Si-I, substitutional In atom adjacent to an O interstitial defect, spin magnetic moments of 1 and 0 μB in charge states 0 and -1, respectively
functional: DD-r2SCAN
remark: the pair isn't bound at some charges; from an extrapolated curve; such values missed their lab check
reorganisation energy λ for q = 0, starting at the q = -1 equilibrium geometry: 0.26 eV

baddeleyite-type HfO2, Nb replacing Hf adjacent to Si replacing Hf, N↑ − N↓ equivalent to 2 μB at q = -1 and 1 μB at q = -2, higher-lying local minimum at q = -2
functional: HSE06 hybrid DFT
remark: such values missed their lab check
reorganisation energy λ for q = -1, starting at the q = -2 equilibrium geometry: 0.89 eV
HR factor, q = -1, starting at the q = -2 geometry: 24
ħω_eff, charge state q = -1, along the -1/-2 configuration coordinate: 29 meV
ħω_eff, charge state q = -2, along the -1/-2 configuration coordinate: 27 meV

α-Al2O3 (#167), Ag interstitial defect, N↑ − N↓ equivalent to 1 μB at q = 0 and 0 μB at q = -1, higher-lying local minimum at q = 0
functional: HSE06 hybrid DFT
remark: one charge is never the lowest (negative U); such values missed their lab check
reorganisation energy λ for q = 0, starting at the q = -1 equilibrium geometry: 1.87 eV
reorganisation energy λ for q = -1, starting at the q = 0 equilibrium geometry: 1.72 eV

zinc-blende AsGa (#216), N interstitial defect, spin magnetic moments of 1 and 0 μB in charge states 0 and -1, respectively
functional: DD-r2SCAN
remark: such values missed their lab check
reorganisation energy λ for q = 0, starting at the q = -1 equilibrium geometry: 0.39 eV
HR factor, q = 0, starting at the q = -1 geometry: 38
ħω_eff, charge state q = 0, along the 0/-1 configuration coordinate: 10 meV
reorganisation energy λ for q = -1, starting at the q = 0 equilibrium geometry: 0.44 eV
HR factor, q = -1, starting at the q = 0 geometry: 25
ħω_eff, charge state q = -1, along the 0/-1 configuration coordinate: 17 meV

HfO4Zr (#7), S replacing O, on the O sublattice with 2 Hf and 1 Zr neighbours, average bond length 2.11 Å, total magnetization 0 μB for q = +4 and 1 μB for q = +3, in a metastable structure at q = +4
functional: DD-r2SCAN
remark: it has rearranged away from the named sites; one charge is never the lowest (negative U); such values missed their lab check
reorganisation energy λ for q = +4, starting at the q = +3 equilibrium geometry: 2.24 eV
HR factor, q = +4, starting at the q = +3 geometry: 44
ħω_eff, charge state q = +4, along the +4/+3 configuration coordinate: 48 meV
reorganisation energy λ for q = +3, starting at the q = +4 equilibrium geometry: 1.86 eV
HR factor, q = +3, starting at the q = +4 geometry: 54
ħω_eff, charge state q = +3, along the +4/+3 configuration coordinate: 31 meV